Calculated properties

According to r2SCAN, a complex of a substitutional selenium impurity and oxygen in an interstitial position in diamond cubic silicon [#227] (net spin moment: 1 μB for charge +1, 0 μB for charge 0) (remark: such values missed their lab check) has a relaxation energy in charge state +1, from the equilibrium geometry of charge state 0 of 0.02 eV, a Huang-Rhys parameter for charge state +1, from the relaxed geometry of charge state 0 of 0.60, an effective harmonic phonon energy of the q = +1 potential energy curve in the +1/0 configuration coordinate diagram of 28 meV, a relaxation energy in charge state 0, from the equilibrium geometry of charge state +1 of 0.02 eV, a Huang-Rhys parameter for charge state 0, from the relaxed geometry of charge state +1 of 0.57 and an effective harmonic phonon energy of the q = 0 potential energy curve in the +1/0 configuration coordinate diagram of 27 meV.
At the DD-r2SCAN level, a rhodium-on-zirconium substitution in monoclinic zirconia (net spin moment: 1 μB for charge -2, 0 μB for charge -3) (remark: one charge is never the lowest (negative U); such values missed their lab check) shows a relaxation energy in charge state -2, from the equilibrium geometry of charge state -3 of 0.95 eV, a Huang-Rhys parameter for charge state -2, from the relaxed geometry of charge state -3 of 25, an effective harmonic phonon energy of the q = -2 potential energy curve in the -2/-3 configuration coordinate diagram of 31 meV, a relaxation energy in charge state -3, from the equilibrium geometry of charge state -2 of 0.90 eV, a Huang-Rhys parameter for charge state -3, from the relaxed geometry of charge state -2 of 23 and an effective harmonic phonon energy of the q = -3 potential energy curve in the -2/-3 configuration coordinate diagram of 31 meV.
At the r2SCAN level, Os on Hf's site in monoclinic HfO2 [P21/c] (net spin 2 μB at charge 0 and 1 μB at charge -1) (remark: such values missed their lab check) shows a relaxation energy in charge state 0, from the equilibrium geometry of charge state -1 of 0.78 eV, a Huang-Rhys parameter for charge state 0, from the relaxed geometry of charge state -1 of 15, an effective harmonic phonon energy of the q = 0 potential energy curve in the 0/-1 configuration coordinate diagram of 43 meV, a relaxation energy in charge state -1, from the equilibrium geometry of charge state 0 of 0.77 eV, a Huang-Rhys parameter for charge state -1, from the relaxed geometry of charge state 0 of 15 and an effective harmonic phonon energy of the q = -1 potential energy curve in the 0/-1 configuration coordinate diagram of 42 meV.
According to r2SCAN, a niobium-on-silicon substitution in alpha-quartz silica (net spin moment: 1 μB for charge 0, 2 μB for charge -1) (remark: from an extrapolated curve; such values missed their lab check) has a relaxation energy in charge state -1, from the equilibrium geometry of charge state 0 of 1.20 eV and a Huang-Rhys parameter for charge state -1, from the relaxed geometry of charge state 0 of 30.
At the HISS level, titanium in an interstitial position in beta-silicon nitride [#176] (net spin moment: 2 μB for charge +2, 3 μB for charge +1) (remark: such values missed their lab check) shows a relaxation energy in charge state +2, from the equilibrium geometry of charge state +1 of 0.55 eV, a Huang-Rhys parameter for charge state +2, from the relaxed geometry of charge state +1 of 5.7, an effective harmonic phonon energy of the q = +2 potential energy curve in the +2/+1 configuration coordinate diagram of 84 meV, a relaxation energy in charge state +1, from the equilibrium geometry of charge state +2 of 0.54 eV, a Huang-Rhys parameter for charge state +1, from the relaxed geometry of charge state +2 of 5.6 and an effective harmonic phonon energy of the q = +1 potential energy curve in the +2/+1 configuration coordinate diagram of 82 meV.
At the HISS level, a complex of a manganese-on-gallium substitution and a gallium-site vacancy in wurtzite gallium nitride (net spin moment: 1 μB for charge +2, 2 μB for charge +1) (remark: the spin is unsure; may be a broken-symmetry spin state; such values missed their lab check) shows a relaxation energy in charge state +2, from the equilibrium geometry of charge state +1 of 0.75 eV, a Huang-Rhys parameter for charge state +2, from the relaxed geometry of charge state +1 of 18, an effective harmonic phonon energy of the q = +2 potential energy curve in the +2/+1 configuration coordinate diagram of 36 meV, a relaxation energy in charge state +1, from the equilibrium geometry of charge state +2 of 0.74 eV, a Huang-Rhys parameter for charge state +1, from the relaxed geometry of charge state +2 of 18 and an effective harmonic phonon energy of the q = +1 potential energy curve in the +2/+1 configuration coordinate diagram of 37 meV.
At the DD-r2SCAN level, interstitial C in 4H-SiC [P63mc] (net spin 1 μB at charge +1 and 2 μB at charge 0) (remark: the spin is unsure; such values missed their lab check) shows a relaxation energy in charge state +1, from the equilibrium geometry of charge state 0 of 0.46 eV, a Huang-Rhys parameter for charge state +1, from the relaxed geometry of charge state 0 of 6.1, an effective harmonic phonon energy of the q = +1 potential energy curve in the +1/0 configuration coordinate diagram of 68 meV, a relaxation energy in charge state 0, from the equilibrium geometry of charge state +1 of 0.48 eV, a Huang-Rhys parameter for charge state 0, from the relaxed geometry of charge state +1 of 6.1 and an effective harmonic phonon energy of the q = 0 potential energy curve in the +1/0 configuration coordinate diagram of 72 meV.
According to HSE06, a gallium–oxygen divacancy in InGaZnO4 (IGZO) [#10] (cation-ordered model, O sublattice site surrounded by 2 Ga + 2 Zn at 1.99 Å on average, spin moment 1 μB at charge +2 and 2 μB at charge +1, higher-energy local minimum at charge +2) (remark: may be a broken-symmetry spin state; one charge is never the lowest (negative U); from an extrapolated curve; such values missed their lab check) has a relaxation energy in charge state +2, from the equilibrium geometry of charge state +1 of 0.93 eV and a Huang-Rhys parameter for charge state +2, from the relaxed geometry of charge state +1 of 30.